Simulation summary

compound & symmetry & case & method & remark & result \\
\hline
B4 Co5 Ni1 Sc2 & Cmmm & - & RPA@r2SCAN & doubtful: the cell and its end members may not have kept one structure & mixing enthalpy with respect to P6/mmm ScCo$_{3}$B$_{2}$ and P6/mmm ScNi$_{3}$B$_{2}$ -9.153 meV per atom \\
C2 Cs1 K1 Pd1 & P3m1 & fixed RbKPdC$_{2}$ cell & DFT (LDA) & without LO-TO splitting & maximum zone-center phonon frequency (no LO-TO splitting) 1887 cm-1 \\
Cd1 Pb3 S5 Sn1 & R3m & ε_[0001] = +0.5%, uniaxial & DFT-PBEsol & without LO-TO splitting & maximum zone-center phonon frequency (no LO-TO splitting) 241 cm-1 \\
Cu1 Pt4 & I4/m & - & MACE-MPA-0 (machine-learned potential) & - & volume per atom 15 Å³ per atom \\
CuSnBi & F-43m & - & PET-OMat-S (machine-learned potential) & - & volume per atom 25 Å³ per atom \\
Sr2CaSnTe3Se & Pm & - & LDA (VWN) & doubtful: it includes the strain energy of another functional's geometry & mixing enthalpy with respect to P2/m Sr$_{2}$CaSnTe$_{4}$ and P2/m Sr$_{2}$CaSnSe$_{4}$ 13.57 meV per atom \\
Cd2 Ni3 Si1 & R$\bar{3}$m & - & mBEEF & - & near-Fermi-level density of states (DOS, window half-width ≈ 0.2 eV) 0.391 states/eV per atom \\
ordered Cs$_{0.75}$Rb$_{0.25}$AsH & P1 & at a pressure of 1 GPa & MACE-MPA-0+D3(BJ) (machine-learned potential) & - & volume per atom 25 Å³ per atom \\
Cr1 N4 Ti3 & Pm$\bar{3}$m & - & DFT-PBEsol & - & B$_{0}$ 293 GPa \\
C1 Ga1 Li1 & F$\bar{4}$3m & fixed LiAlC cell & DFT-HSE06 & - & calculated min. direct gap 3.127 eV \\
tetragonal LaVO$_{4}$ & I4$_{1}$/amd & at a pressure of 1.5 GPa & DFT-HSE06 & - & calculated min. direct gap 4.691 eV \\
ordered Cs$_{1.5}$K$_{0.5}$AuAs$_{0.5}$P$_{0.5}$ & Pm & +2% equibiaxial strain in (001) & DFT-PBEsol & - & frequency of the lowest Γ-point optical mode (negative values denote imaginary frequencies) 30.53 cm-1 \\
Cs1 Ga1 H6 Li1 Rb1 & P3m1 & - & DFT-HSE06 & - & calculated energy gap 2.4 eV \\
S3 Se2 Te1 Ti3 & R3 & ε_[0001] = +1.2%, uniaxial & r2SCAN+D3(BJ) & - & average strain perpendicular to the loading direction -0.076 % \\
La1 O6 Sb1 Sr2 & C2/m & - & evGW0@r2SCAN & - & calculated energy gap 5.9 eV \\
ordered In$_{0.25}$Al$_{0.75}$P$_{0.5}$Sb$_{0.5}$ & C2 & fixed InGa$_{3}$P$_{2}$Sb$_{2}$ cell & PBEsol+D3(BJ) & - & calculated min. direct gap 1.218 eV \\